Simulation summary

Crystal	Space group	Case	Functional	Cleavage energy E_cl [J/m^2]
Bi2Sb2SeTe5	Cm	sheet, 1 layer	SevenNet-l3i5+D3(BJ) (machine-learned potential)	0.4
monoclinic W₂Mo₃S₃Se₇	No. 8	nanosheet, layer count 2	r2SCAN+D3(BJ)	0.5